Relaxed structures from a DFT study of Si on Ga's site near the interface of amorphous SiO2 on amorphous InGaZnO4

They can include metastable forms and reference structures, such as a clean host or a free molecule. Learned potentials proposed many of the starting structures, and made any amorphous part.

A periodic cell (Ga19In20O150Si36Zn20, net moment 1 μB), relaxed in r2SCAN:
245
Lattice="11 0 0 0 11 0 0 0 26.3236" pbc="T T T"
O 6.923 4.386 0.109
Si 9.252 10.068 0.117
O 7.512 10.14 0.163
O 9.805 0.52 0.33
O 6.562 1.674 0.415
O 1.525 7.572 0.49
O 4.629 3.683 0.57
Zn 0.47 5.804 0.564
Si 6.267 0.097 0.712
Zn 9.073 2.159 0.671
O 2.123 2.577 0.727
O 2.287 10.555 0.815
In 5.416 5.745 0.922
O 9.573 5.999 0.996
O 6.7 7.418 1.096
O 9.858 9.049 1.228
Zn 2.97 3.92 2.008
In 8.641 7.478 2.006
Ga 0.893 8.674 1.983
In 1.935 1.05 2.205
O 9.055 3.253 2.197
O 1.067 4.79 2.211
O 6.104 10.778 2.292
O 4.303 5.393 2.669
Zn 4.641 9.362 2.762
Ga 10.705 3.658 2.886
O 2.666 8.449 2.857
O 6.011 2.863 3.138
O 10.889 7.474 3.112
O 0.754 10.27 3.093
O 0.428 2.026 3.285
O 3.571 10.919 3.322
O 3.132 2.542 3.455
Zn 7.867 2.512 3.508
Zn 3.65 6.977 3.727
O 8.128 8.55 3.723
Ga 5.58 4.535 3.789
O 7.047 5.652 3.91
Zn 7.405 10.306 3.851
In 5.019 1.268 4.021
Zn 0.774 5.935 3.977
O 8.557 0.83 4.231
O 5.128 8.186 4.241
Ga 2.256 9.877 4.156
O 10.361 4.541 4.526
In 10.65 0.628 4.648
In 9.93 8.214 4.849
O 2.424 6.148 4.947
Zn 6.82 7.406 4.923
Ga 2.565 2.238 5.205
O 6.094 10.861 5.174
O 1.776 0.573 5.363
In 8.396 4.953 5.42
O 4.783 4.598 5.451
O 7.291 3.147 5.56
O 2.682 9.026 5.705
O 10.671 9.857 5.772
O 4.274 1.928 5.935
O 8.597 6.97 5.914
Zn 4.992 9.31 5.958
O 0.203 7.009 6.108
O 10.137 1.869 6.312
O 1.873 3.589 6.284
Ga 3.175 5.001 6.296
In 7.967 1.271 6.381
Zn 10.881 3.671 6.363
Ga 1.911 7.545 6.519
Ga 5.632 3.5 6.741
O 6.195 7.934 6.927
In 1.99 10.497 7.246
O 9.461 4.773 7.314
O 8.185 10.454 7.346
O 3.044 6.412 7.45
Ga 10.014 6.633 7.527
O 6.154 1.809 7.612
O 6.611 4.903 7.647
Zn 10.05 9.833 7.64
O 4.25 10.152 7.578
Ga 4.51 0.969 7.685
O 4.017 3.918 7.914
Ga 7.52 8.813 7.861
O 2.74 1.281 8.174
O 1.581 8.624 8.176
Zn 5.643 6.595 8.349
O 9.225 8.136 8.311
Zn 10.383 1.669 8.364
O 0.324 0 8.471
O 8.503 2.212 8.453
Ga 2.408 3.047 8.47
Ga 7.97 4.024 8.613
O 0.568 3.258 8.755
O 0.37 6.158 8.79
Ga 6.817 1.462 9.423
In 2.291 6.965 9.409
O 4.36 7.623 9.498
O 6.846 9.117 9.566
O 5.024 0.722 9.693
Ga 10.78 4.677 9.673
In 4.759 9.609 9.735
O 6.632 3.293 9.929
Zn 4.85 4.116 9.856
O 8.945 4.893 9.943
Zn 0.936 9.648 9.985
O 3.141 3.032 10.259
O 6.272 6.082 10.43
O 3.475 5.558 10.592
O 2.848 10.118 10.743
O 7.677 0.687 10.855
In 8.372 9.605 10.882
O 10.319 10.323 10.854
In 3.15 1.124 10.999
O 1.387 8.001 11.096
Ga 7.92 5.836 11.226
O 0.538 4.966 11.336
Ga 4.775 6.728 11.322
O 9.773 2.512 11.42
Zn 2.367 4.262 11.544
O 8.961 7.292 11.659
Ga 10.581 0.89 11.821
In 7.741 2.655 11.818
O 1.276 1.6 11.979
O 4.762 8.494 12.04
O 5.709 2.495 12.36
In 0.139 6.899 12.352
Zn 10.577 3.824 12.62
O 7.604 4.636 12.594
In 2.694 8.924 12.726
O 7.571 9.465 12.806
O 3.602 1.099 13.082
O 4.565 5.714 13.087
O 9.926 0.052 13.403
O 2.182 6.857 13.402
O 2.453 4.157 13.476
Zn 8.507 7.892 13.545
Ga 5.758 9.191 13.521
Si 5.11 1.527 13.552
O 10.227 5.49 13.645
O 5.934 0.124 13.667
Zn 7.913 0.2 13.679
O 10.4 8.385 13.691
O 1.367 10.155 13.76
In 5.953 4.216 13.901
Si 3.112 5.615 13.906
In 1.897 2.021 14.013
O 8.214 2.091 14.008
Si 10.83 9.881 14.139
O 10.854 2.679 14.157
O 6.651 7.756 14.405
O 4.079 9.202 14.502
O 5.097 2.528 14.795
Si 9.457 2.536 14.98
Si 9.751 5.441 15.189
O 8.653 6.638 15.42
O 9.077 4.016 15.538
O 6.347 5.298 15.543
O 3.416 5.633 15.497
Si 7.001 6.726 15.627
O 10.357 10.019 15.7
O 2.061 1.992 16.003
O 0.036 5.668 16.13
Si 4.049 9.673 16.068
O 9.705 1.535 16.224
O 5.371 10.578 16.279
O 2.735 10.495 16.491
O 7.887 10.745 16.485
Si 9.492 10.991 16.653
Si 3.585 5.106 17.024
O 4.378 3.723 17.086
O 6.649 7.401 17.052
O 4.207 8.434 17.081
Si 6.5 0.173 17.244
Si 2.459 0.967 17.152
O 6.307 1.774 17.396
O 2.087 4.955 17.647
Si 0.566 5.5 17.633
Si 4.953 2.504 17.945
Si 5.25 7.488 17.869
O 3.786 1.386 18.005
O 4.452 6.097 17.977
O 9.922 10.724 18.18
O 1.29 0.848 18.268
O 0.518 6.988 18.288
O 10.587 4.52 18.481
O 6.443 10.531 18.733
Si 10.918 0.653 19.063
O 10.102 2.033 19.273
O 5.703 8.072 19.322
O 5.34 3.049 19.433
O 2.55 8.139 19.581
Si 10.343 3.544 19.744
Si 1.127 7.374 19.718
Si 5.83 9.598 19.891
O 4.305 9.973 20.317
O 3.107 3.945 20.474
O 1.378 6.015 20.541
O 0.134 8.352 20.544
O 0.21 10.985 20.501
O 0.636 3.518 20.704
Si 4.693 3.811 20.683
O 9.088 4.041 20.663
Si 3.295 8.834 20.847
O 5.233 5.335 20.854
Si 1.77 4.566 21.102
O 6.682 9.743 21.25
Si 0.571 9.684 21.374
O 4.029 7.658 21.707
O 2.152 9.568 21.727
Si 4.997 6.407 22.038
O 4.975 2.994 22.052
Si 8.813 3.895 22.247
O 6.469 6.952 22.376
O 7.556 2.931 22.527
O 1.906 4.76 22.699
O 8.879 7.972 22.849
O 10.811 9.749 22.787
Si 6.729 10.321 22.775
O 6.036 0.778 22.899
O 8.506 5.343 22.945
Si 6.113 2.378 23.01
O 10.152 3.389 22.995
O 8.316 10.557 23.068
Si 7.833 6.8 23.183
O 4.368 5.603 23.326
Si 9.386 9.41 23.422
O 6.089 9.309 23.843
Si 2.904 5.15 23.895
O 5.823 2.845 24.541
Si 10.59 3.438 24.555
O 2.362 6.472 24.687
O 0.787 2.379 24.784
O 2.962 3.819 24.829
O 7.532 6.786 24.792
O 9.523 9.325 25.028
O 3.079 1.046 25.098
O 10.9 4.936 25.146
O 2.961 9.182 25.104
O 9.18 3.123 25.348
Si 2.275 2.458 25.437
In 6.211 8.343 25.597
In 8.689 5.203 25.68
Si 2.769 7.664 25.718
Si 3.257 10.608 25.871
Si 5.929 3.109 26.13
O 4.305 7.299 26.227
O 4.908 10.51 26.301

A periodic cell (Ga19In20O150Si36Zn20, charge +1), relaxed in r2SCAN:
245
Lattice="11 0 0 0 11 0 0 0 26.3236" pbc="T T T"
O 4.903 10.501 0.016
O 6.918 4.384 0.061
Si 9.237 10.054 0.138
O 7.495 10.098 0.155
O 6.594 1.672 0.36
O 9.75 0.499 0.466
Zn 0.445 5.78 0.54
O 1.479 7.549 0.476
O 4.644 3.656 0.561
Si 6.28 0.104 0.696
Zn 9.01 2.166 0.669
O 2.123 2.558 0.734
O 2.223 10.537 0.782
In 5.406 5.713 0.878
O 9.537 5.971 0.955
O 6.674 7.386 1.108
O 9.832 8.996 1.228
Zn 2.962 3.878 1.998
In 8.605 7.412 2.025
Ga 0.742 8.624 1.98
In 1.887 1 2.182
O 9.043 3.225 2.233
O 1.051 4.783 2.212
O 6.207 10.891 2.295
O 4.304 5.346 2.636
Ga 10.698 3.648 2.892
O 2.359 8.283 2.946
O 10.701 7.402 3.109
O 0.694 10.268 3.095
O 6.014 2.857 3.165
Zn 5.027 9.497 3.163
O 3.559 10.811 3.232
O 0.437 2.027 3.299
O 3.13 2.484 3.451
Zn 7.862 2.51 3.548
Zn 3.554 6.929 3.603
O 8.072 8.543 3.728
Ga 5.589 4.544 3.777
In 4.959 1.26 3.949
O 7.085 5.626 3.888
Zn 7.499 10.339 3.946
Zn 0.745 5.953 3.962
Ga 2.243 9.785 4.085
O 5.067 7.968 4.261
O 8.558 0.86 4.355
O 10.361 4.524 4.54
In 10.692 0.624 4.662
O 2.4 6.111 4.936
Zn 6.804 7.364 4.947
In 9.885 8.221 4.863
O 5.832 10.579 4.916
Ga 2.59 2.211 5.224
O 1.81 0.549 5.349
O 4.81 4.594 5.443
In 8.416 4.955 5.431
O 7.33 3.151 5.581
O 2.711 9.014 5.692
O 10.691 9.843 5.763
O 4.33 1.909 5.913
O 8.57 6.968 5.92
Zn 4.862 9.158 6.019
O 0.187 7.017 6.095
O 1.916 3.577 6.29
Ga 3.2 5.007 6.273
O 10.243 1.879 6.35
Zn 10.928 3.705 6.38
In 8.124 1.381 6.497
Ga 1.906 7.531 6.493
Ga 5.653 3.488 6.737
O 6.186 7.913 6.951
O 8.183 10.422 7.176
In 2 10.488 7.232
O 9.485 4.787 7.315
O 3.042 6.407 7.435
Ga 10.023 6.648 7.537
O 6.197 1.774 7.609
O 6.639 4.896 7.637
Zn 10.049 9.841 7.626
O 4.248 10.14 7.609
Ga 4.528 0.955 7.676
Ga 7.509 8.841 7.846
O 4.059 3.912 7.905
O 2.748 1.294 8.116
O 1.576 8.62 8.146
O 9.216 8.155 8.29
Zn 10.46 1.692 8.435
Zn 5.679 6.585 8.387
O 8.562 2.236 8.486
Ga 2.439 3.056 8.451
O 0.331 10.989 8.468
Ga 7.982 4.04 8.635
O 0.602 3.295 8.755
O 0.378 6.18 8.789
In 2.303 6.985 9.396
Ga 6.777 1.474 9.457
O 4.368 7.635 9.495
O 6.861 9.193 9.545
O 5 0.741 9.691
Ga 10.794 4.702 9.68
In 4.76 9.618 9.766
O 6.638 3.307 9.923
Zn 4.851 4.115 9.864
O 8.958 4.926 9.941
Zn 0.93 9.659 9.995
O 3.143 3.035 10.245
O 6.284 6.109 10.419
O 3.486 5.56 10.572
O 2.841 10.134 10.741
O 10.312 10.354 10.848
O 7.672 0.702 10.851
In 8.37 9.623 10.916
In 3.139 1.138 11.014
O 1.389 8.013 11.084
Ga 7.927 5.856 11.233
O 0.547 4.985 11.338
Ga 4.776 6.735 11.324
O 9.775 2.53 11.414
Zn 2.373 4.272 11.534
O 8.954 7.323 11.656
Ga 10.577 0.907 11.843
In 7.748 2.652 11.846
O 1.272 1.624 11.979
O 4.768 8.515 12.026
O 5.705 2.498 12.341
In 0.146 6.918 12.359
Zn 10.582 3.843 12.622
O 7.597 4.647 12.584
In 2.695 8.941 12.734
O 7.574 9.482 12.833
O 3.597 1.11 13.082
O 4.565 5.728 13.072
O 9.915 0.062 13.409
O 2.186 6.872 13.389
Si 5.108 1.539 13.544
O 2.454 4.17 13.463
Ga 5.753 9.202 13.529
O 10.221 5.51 13.639
Zn 8.508 7.9 13.562
O 5.929 0.136 13.667
O 10.404 8.401 13.691
O 1.361 10.178 13.746
Zn 7.905 0.198 13.768
In 5.952 4.231 13.903
Si 3.113 5.628 13.899
In 1.897 2.039 14.021
O 8.211 2.104 14.012
O 10.849 2.691 14.149
Si 10.83 9.898 14.144
O 6.629 7.751 14.39
O 4.068 9.212 14.495
O 5.097 2.545 14.781
Si 9.456 2.556 14.984
Si 9.746 5.464 15.188
O 8.642 6.661 15.404
O 9.073 4.037 15.531
O 6.349 5.302 15.545
O 3.419 5.641 15.485
Si 6.988 6.738 15.624
O 10.361 10.037 15.704
O 2.053 2.007 16.005
O 0.025 5.693 16.13
Si 4.035 9.678 16.07
O 9.704 1.554 16.223
O 5.369 10.567 16.275
O 2.725 10.51 16.484
O 7.882 10.763 16.451
Si 9.488 0.009 16.655
Si 3.578 5.108 17.015
O 6.633 7.42 17.041
O 4.368 3.723 17.066
O 4.184 8.434 17.075
Si 6.496 0.172 17.238
Si 2.445 0.978 17.155
O 6.294 1.771 17.383
O 2.077 4.957 17.629
Si 0.56 5.515 17.633
Si 4.944 2.509 17.934
Si 5.234 7.494 17.864
O 3.774 1.393 18.005
O 4.447 6.096 17.968
O 9.897 10.749 18.185
O 1.266 0.865 18.259
O 0.528 7 18.29
O 10.577 4.538 18.482
O 6.457 10.525 18.725
Si 10.899 0.676 19.068
O 10.08 2.055 19.284
O 5.69 8.075 19.315
O 5.341 3.067 19.412
O 2.56 8.145 19.589
Si 1.133 7.384 19.723
Si 10.33 3.568 19.75
Si 5.834 9.598 19.888
O 4.313 9.984 20.318
O 3.097 3.945 20.447
O 0.201 0.001 20.5
O 1.379 6.025 20.549
O 0.139 8.365 20.541
O 0.626 3.53 20.704
Si 4.683 3.821 20.661
O 9.088 4.085 20.683
O 5.211 5.346 20.847
Si 3.3 8.849 20.853
Si 1.77 4.569 21.094
O 6.685 9.724 21.252
Si 0.571 9.7 21.369
O 4.035 7.677 21.722
O 2.152 9.588 21.724
O 4.967 2.994 22.024
Si 4.991 6.414 22.038
Si 8.81 3.9 22.262
O 6.476 6.94 22.364
O 7.55 2.936 22.52
O 1.919 4.742 22.693
O 10.806 9.761 22.781
Si 6.717 10.31 22.774
O 6.029 0.772 22.871
O 8.886 7.966 22.885
Si 6.101 2.372 22.977
O 10.147 3.372 22.999
O 8.5 5.331 23.026
O 8.3 10.547 23.085
Si 7.82 6.809 23.201
O 4.371 5.606 23.332
Si 9.391 9.418 23.431
Si 2.907 5.138 23.891
O 6.068 9.31 23.854
O 5.797 2.837 24.507
Si 10.592 3.406 24.556
O 2.353 6.452 24.69
O 0.789 2.35 24.794
O 2.959 3.808 24.836
O 7.494 6.809 24.807
O 9.559 9.367 25.038
O 3.096 1.033 25.113
O 10.9 4.908 25.139
O 2.979 9.157 25.12
O 9.178 3.098 25.348
Si 2.282 2.44 25.438
In 8.684 5.197 25.61
In 6.17 8.346 25.612
Si 2.744 7.642 25.727
Si 3.251 10.589 25.887
Si 5.932 3.098 26.086
O 4.285 7.265 26.237

A periodic cell (Ga19In20O150Si36Zn20, net moment 1 μB), relaxed in r2SCAN:
245
Lattice="11 0 0 0 11 0 0 0 26.3236" pbc="T T T"
O 4.903 10.517 0.004
O 6.914 4.38 0.061
Si 9.232 10.04 0.136
O 7.494 10.098 0.144
O 6.607 1.669 0.346
O 9.758 0.49 0.424
Zn 0.451 5.787 0.545
O 1.471 7.561 0.462
O 4.639 3.633 0.554
Si 6.282 0.104 0.69
Zn 9.019 2.151 0.671
O 2.11 2.57 0.732
O 2.223 10.556 0.772
In 5.391 5.709 0.885
O 9.549 5.975 0.972
O 6.675 7.376 1.103
O 9.818 8.991 1.235
Zn 2.946 3.887 2.01
Ga 0.724 8.625 1.987
In 8.592 7.396 2.058
In 1.888 1.006 2.187
O 9.04 3.232 2.218
O 1.049 4.791 2.212
O 6.21 10.895 2.288
O 4.286 5.342 2.638
Ga 10.692 3.655 2.887
O 2.35 8.285 2.936
O 10.695 7.409 3.124
O 0.69 10.274 3.094
O 6.014 2.87 3.161
Zn 5.03 9.499 3.151
O 3.558 10.815 3.225
O 0.427 2.031 3.29
O 3.126 2.49 3.452
Zn 7.861 2.518 3.545
Zn 3.549 6.935 3.597
Ga 5.592 4.558 3.775
O 8.067 8.547 3.753
In 4.959 1.268 3.946
O 7.089 5.644 3.885
Zn 0.741 5.958 3.967
Zn 7.496 10.346 3.961
Ga 2.244 9.785 4.077
O 5.058 7.973 4.258
O 8.56 0.87 4.352
O 10.363 4.528 4.541
In 10.692 0.627 4.663
O 2.396 6.123 4.942
In 9.883 8.236 4.883
O 5.823 10.587 4.916
Zn 6.796 7.372 4.956
Ga 2.588 2.223 5.225
O 1.811 0.563 5.346
O 4.812 4.607 5.445
In 8.419 4.965 5.43
O 7.324 3.16 5.59
O 2.707 9.021 5.691
O 10.721 9.85 5.784
O 4.329 1.921 5.917
O 8.573 6.977 5.955
Zn 4.851 9.165 6.01
O 0.185 7.02 6.112
O 1.916 3.585 6.302
Ga 3.2 5.016 6.272
O 10.243 1.883 6.357
Zn 10.924 3.71 6.375
In 8.12 1.383 6.494
Ga 1.906 7.537 6.495
Ga 5.654 3.491 6.734
O 6.171 7.913 6.945
O 8.182 10.416 7.159
In 1.983 10.496 7.222
O 9.482 4.785 7.331
O 3.044 6.412 7.44
Ga 10.01 6.658 7.547
O 6.195 1.771 7.616
Zn 10.042 9.85 7.634
O 4.242 10.145 7.607
Ga 4.523 0.96 7.67
O 6.631 4.897 7.653
Ga 7.505 8.836 7.831
O 4.061 3.916 7.911
O 2.746 1.295 8.127
O 1.587 8.627 8.159
O 9.209 8.168 8.323
Zn 10.46 1.699 8.431
Ga 2.439 3.061 8.449
Zn 5.664 6.58 8.373
O 8.557 2.229 8.495
O 0.328 10.994 8.482
Ga 7.986 4.039 8.631
O 0.604 3.295 8.77
O 0.366 6.193 8.808
In 2.302 6.981 9.398
Ga 6.78 1.468 9.458
O 4.369 7.63 9.502
O 6.85 9.204 9.528
O 5 0.743 9.701
Ga 10.792 4.703 9.681
In 4.751 9.62 9.744
O 6.64 3.303 9.932
Zn 4.853 4.118 9.851
O 8.957 4.906 9.961
Zn 0.938 9.652 9.983
O 3.146 3.037 10.25
O 6.288 6.111 10.431
O 3.486 5.561 10.583
O 2.844 10.13 10.75
O 7.677 0.7 10.865
In 8.377 9.608 10.877
O 10.322 10.333 10.86
In 3.147 1.136 11.007
O 1.393 8.01 11.094
Ga 7.929 5.854 11.236
O 0.548 4.98 11.345
Ga 4.777 6.737 11.321
O 9.783 2.52 11.424
Zn 2.375 4.269 11.535
O 8.966 7.313 11.659
Ga 10.585 0.896 11.833
In 7.753 2.669 11.828
O 1.278 1.613 11.986
O 4.765 8.507 12.038
O 5.716 2.5 12.357
In 0.144 6.912 12.355
Zn 10.592 3.833 12.625
O 7.601 4.651 12.598
In 2.695 8.936 12.725
O 7.569 9.475 12.799
O 3.605 1.109 13.085
O 4.565 5.726 13.083
O 9.926 0.06 13.412
O 2.183 6.867 13.401
O 2.456 4.165 13.47
Zn 8.51 7.909 13.549
Ga 5.758 9.201 13.521
Si 5.114 1.536 13.551
O 10.223 5.501 13.644
O 5.936 0.133 13.675
Zn 7.914 0.207 13.677
O 10.403 8.395 13.699
O 1.368 10.167 13.763
In 5.95 4.227 13.901
Si 3.112 5.625 13.902
In 1.902 2.032 14.018
O 8.216 2.1 14.007
Si 10.834 9.891 14.147
O 10.856 2.688 14.163
O 6.652 7.766 14.403
O 4.076 9.21 14.5
O 5.099 2.539 14.792
Si 9.457 2.545 14.983
Si 9.748 5.451 15.189
O 8.65 6.649 15.421
O 9.074 4.026 15.538
O 6.345 5.309 15.542
O 3.415 5.639 15.493
Si 6.999 6.737 15.626
O 10.362 10.029 15.708
O 2.059 1.999 16.007
O 0.033 5.677 16.129
Si 4.043 9.674 16.07
O 9.699 1.544 16.226
O 5.371 10.568 16.286
O 2.732 10.501 16.494
O 7.887 10.745 16.486
Si 9.49 -0.001 16.658
Si 3.582 5.107 17.018
O 6.641 7.413 17.049
O 4.374 3.723 17.071
O 4.192 8.429 17.077
Si 6.5 0.17 17.248
Si 2.456 0.973 17.156
O 6.304 1.771 17.387
O 2.084 4.955 17.639
Si 0.565 5.506 17.632
Si 4.953 2.507 17.933
Si 5.242 7.49 17.866
O 3.784 1.391 18.006
O 4.451 6.094 17.974
O 9.918 10.735 18.186
O 1.285 0.859 18.27
O 0.524 6.993 18.287
O 10.584 4.527 18.481
O 6.446 10.533 18.74
Si 10.913 0.664 19.069
O 10.093 2.042 19.279
O 5.694 8.074 19.318
O 5.348 3.065 19.413
O 2.555 8.14 19.586
Si 10.339 3.555 19.747
Si 1.13 7.377 19.719
Si 5.831 9.596 19.895
O 4.308 9.976 20.325
O 3.103 3.945 20.444
O 1.377 6.017 20.542
O 0.136 8.357 20.54
O 0.208 10.992 20.503
O 0.635 3.52 20.701
Si 4.689 3.815 20.663
O 9.091 4.064 20.67
O 5.22 5.338 20.851
Si 3.297 8.837 20.854
Si 1.774 4.564 21.092
O 6.684 9.723 21.255
Si 0.569 9.688 21.373
O 4.032 7.662 21.715
O 2.15 9.572 21.728
O 4.967 2.98 22.02
Si 4.995 6.407 22.041
Si 8.809 3.892 22.252
O 6.475 6.943 22.363
O 7.55 2.924 22.504
O 1.923 4.744 22.687
O 10.805 9.751 22.783
Si 6.72 10.303 22.781
O 6.032 0.765 22.879
O 8.886 7.961 22.869
Si 6.105 2.366 22.978
O 10.145 3.37 22.994
O 8.497 5.33 22.983
O 8.304 10.541 23.085
Si 7.825 6.8 23.194
O 4.372 5.6 23.33
Si 9.389 9.405 23.434
Si 2.901 5.151 23.893
O 6.072 9.298 23.852
O 5.805 2.843 24.5
Si 10.591 3.415 24.554
O 2.347 6.479 24.66
O 0.794 2.362 24.78
O 2.952 3.828 24.841
O 7.508 6.795 24.798
O 9.552 9.339 25.038
O 3.098 1.05 25.104
O 10.898 4.918 25.13
O 2.976 9.174 25.111
O 9.184 3.1 25.349
Si 2.281 2.453 25.442
In 8.684 5.196 25.644
In 6.172 8.334 25.616
Si 2.738 7.658 25.718
Si 3.252 10.605 25.882
Si 5.934 3.094 26.086
O 4.274 7.267 26.225

A periodic cell (Ga19In20O150Si36Zn20, charge +1), relaxed in r2SCAN:
245
Lattice="11 0 0 0 11 0 0 0 26.3236" pbc="T T T"
O 4.911 10.481 -0.002
O 6.941 4.38 0.112
Si 9.261 10.072 0.12
O 7.516 10.128 0.174
O 9.798 0.523 0.372
O 6.554 1.666 0.428
O 1.54 7.554 0.507
O 4.646 3.7 0.572
Zn 0.469 5.794 0.564
Si 6.271 0.087 0.72
Zn 9.068 2.17 0.674
O 2.152 2.565 0.733
O 2.281 10.533 0.821
In 5.438 5.737 0.91
O 9.563 5.995 0.98
O 6.702 7.417 1.101
O 9.876 9.047 1.222
Zn 2.983 3.912 2.006
In 8.654 7.486 1.978
Ga 0.916 8.673 1.979
In 1.936 1.041 2.201
O 9.058 3.244 2.217
O 1.069 4.778 2.213
O 6.109 10.768 2.301
O 4.328 5.392 2.662
Zn 4.65 9.369 2.789
Ga 10.711 3.648 2.894
O 2.688 8.449 2.862
O 6.016 2.85 3.142
O 10.902 7.467 3.102
O 0.762 10.259 3.097
O 0.435 2.015 3.288
O 3.57 10.922 3.321
O 3.137 2.54 3.459
Zn 7.872 2.501 3.521
Zn 3.658 6.967 3.728
O 8.139 8.545 3.697
Ga 5.586 4.522 3.79
O 7.054 5.634 3.906
Zn 7.411 10.296 3.863
In 5.021 1.26 4.023
Zn 0.778 5.927 3.979
O 8.559 0.82 4.249
O 5.143 8.168 4.239
Ga 2.261 9.876 4.162
O 10.364 4.535 4.528
In 10.659 0.623 4.653
In 9.937 8.206 4.832
O 2.433 6.134 4.937
Zn 6.833 7.398 4.914
Ga 2.575 2.229 5.21
O 6.076 10.833 5.16
O 1.786 0.563 5.367
O 4.792 4.593 5.448
In 8.399 4.946 5.424
O 7.306 3.14 5.551
O 2.697 9.017 5.702
O 10.67 9.846 5.755
O 4.287 1.925 5.934
O 8.598 6.966 5.879
Zn 4.994 9.293 5.969
O 0.21 7.003 6.091
O 10.155 1.868 6.313
O 1.882 3.586 6.275
Ga 3.184 4.997 6.296
In 7.996 1.284 6.4
Zn 10.894 3.672 6.376
Ga 1.913 7.543 6.518
Ga 5.635 3.497 6.745
O 6.21 7.932 6.931
O 9.471 4.778 7.3
O 8.2 10.447 7.319
In 2.011 10.49 7.255
O 3.046 6.409 7.443
Ga 10.033 6.627 7.521
O 6.166 1.807 7.607
O 6.628 4.901 7.63
Zn 10.065 9.823 7.631
O 4.256 10.147 7.582
Ga 4.521 0.964 7.692
O 4.025 3.919 7.908
Ga 7.528 8.821 7.867
O 2.747 1.286 8.157
O 1.573 8.618 8.161
O 9.234 8.128 8.28
Zn 10.395 1.665 8.379
O 8.517 2.218 8.448
Zn 5.665 6.599 8.365
Ga 2.417 3.048 8.47
O 0.332 10.995 8.461
Ga 7.972 4.026 8.619
O 0.574 3.264 8.744
O 0.387 6.15 8.776
Ga 6.813 1.47 9.429
In 2.298 6.973 9.406
O 4.364 7.63 9.491
O 6.863 9.129 9.57
O 5.025 0.725 9.685
Ga 10.786 4.68 9.675
In 4.771 9.611 9.76
O 6.636 3.3 9.921
Zn 4.853 4.115 9.87
O 8.952 4.915 9.926
Zn 0.932 9.658 9.999
O 3.143 3.034 10.254
O 6.274 6.088 10.416
O 3.48 5.559 10.581
O 2.847 10.126 10.735
O 7.676 0.693 10.848
O 10.314 10.347 10.844
In 8.371 9.621 10.916
In 3.144 1.13 11.008
O 1.388 8.007 11.086
Ga 7.923 5.843 11.222
O 0.541 4.975 11.332
Ga 4.777 6.729 11.324
O 9.77 2.526 11.411
Zn 2.369 4.268 11.542
O 8.954 7.305 11.655
Ga 10.577 0.905 11.832
In 7.741 2.644 11.838
O 1.274 1.615 11.974
O 4.769 8.506 12.027
O 5.702 2.496 12.344
In 0.143 6.909 12.356
Zn 10.572 3.837 12.62
O 7.601 4.639 12.581
In 2.698 8.931 12.734
O 7.578 9.475 12.835
O 3.597 1.104 13.08
O 4.567 5.721 13.075
O 9.918 0.058 13.402
O 2.188 6.864 13.39
Si 5.107 1.533 13.544
O 2.454 4.164 13.468
Ga 5.758 9.195 13.527
O 10.227 5.503 13.643
Zn 8.509 7.888 13.557
O 5.93 0.131 13.661
O 10.403 8.395 13.685
O 1.364 10.169 13.743
Zn 7.908 0.194 13.759
In 5.956 4.223 13.903
Si 3.115 5.621 13.902
In 1.895 2.031 14.017
O 8.211 2.098 14.012
O 10.849 2.684 14.146
Si 10.83 9.891 14.136
O 6.633 7.744 14.392
O 4.074 9.206 14.495
O 5.098 2.537 14.784
Si 9.457 2.549 14.982
Si 9.751 5.456 15.19
O 8.647 6.653 15.405
O 9.076 4.03 15.532
O 6.352 5.295 15.545
O 3.422 5.634 15.489
Si 6.993 6.73 15.624
O 10.362 10.031 15.697
O 2.056 2.002 16.004
O 0.03 5.684 16.134
Si 4.042 9.676 16.067
O 9.709 1.548 16.222
O 5.372 10.572 16.27
O 7.886 10.761 16.449
O 2.73 10.504 16.481
Si 9.492 0.003 16.65
Si 3.584 5.104 17.019
O 6.64 7.411 17.043
O 4.379 3.722 17.08
O 4.196 8.436 17.077
Si 6.501 0.172 17.234
Si 2.451 0.972 17.152
O 6.3 1.77 17.39
O 2.084 4.949 17.635
Si 0.566 5.504 17.636
Si 4.949 2.503 17.943
Si 5.242 7.491 17.865
O 3.778 1.388 18.005
O 4.449 6.098 17.971
O 9.903 10.738 18.18
O 1.275 0.852 18.259
O 0.531 6.989 18.295
O 10.585 4.527 18.487
O 6.461 10.521 18.72
Si 10.906 0.661 19.065
O 10.093 2.042 19.285
O 5.699 8.072 19.317
O 5.34 3.049 19.43
O 2.564 8.142 19.586
Si 1.142 7.374 19.724
Si 10.34 3.554 19.752
Si 5.838 9.598 19.882
O 4.316 9.983 20.312
O 3.107 3.927 20.485
O 1.4 6.016 20.548
O 0.203 10.984 20.498
O 0.147 8.348 20.551
O 0.633 3.524 20.71
Si 4.696 3.811 20.68
O 9.093 4.062 20.683
O 5.22 5.341 20.846
Si 3.306 8.846 20.848
Si 1.775 4.562 21.107
O 6.686 9.736 21.247
Si 0.579 9.688 21.37
O 4.044 7.676 21.718
O 2.161 9.582 21.724
Si 4.998 6.412 22.033
O 4.996 3.005 22.054
Si 8.826 3.893 22.265
O 6.481 6.935 22.373
O 7.575 2.923 22.547
O 1.909 4.752 22.707
O 10.819 9.749 22.787
Si 6.732 10.317 22.768
O 6.04 0.774 22.897
O 8.888 7.963 22.868
Si 6.124 2.374 23.009
O 10.169 3.385 23.005
O 8.514 5.329 23.008
O 8.318 10.55 23.066
Si 7.834 6.799 23.193
O 4.373 5.606 23.327
Si 9.395 9.411 23.42
O 6.09 9.309 23.846
Si 2.917 5.132 23.894
O 5.831 2.834 24.546
Si 10.604 3.424 24.563
O 2.375 6.439 24.717
O 0.796 2.363 24.804
O 2.982 3.795 24.824
O 7.519 6.794 24.805
O 9.533 9.342 25.029
O 3.091 1.024 25.111
O 2.972 9.158 25.116
O 10.911 4.922 25.16
Si 2.292 2.442 25.439
O 9.188 3.115 25.351
In 8.698 5.2 25.644
In 6.213 8.349 25.596
Si 2.782 7.641 25.729
Si 3.26 10.586 25.879
Si 5.939 3.106 26.129
O 4.323 7.288 26.238
